one He atom on free-standing monolayer 1H-MoS$_{2}$ with O in place of one S of the upper face / r²SCAN+rVV10 / zero-point contribution to the permeation TS energy with respect to the isolated gas-phase species: 0.099 eV